Computed values

InAl2PAs2 (space group Imm2, no. 44), (010) in-plane biaxial strain of +2.4%, no out-of-plane cell relaxation by DFT-PBE => lowest optical phonon frequency at Γ (imaginary shown as negative) 76.73 cm^-1
SrAu5 (space group P6/mmm, no. 191) by MACE-MPA-0 (machine-learned potential) => lowest optical phonon frequency at Γ (imaginary shown as negative) 40.21 cm^-1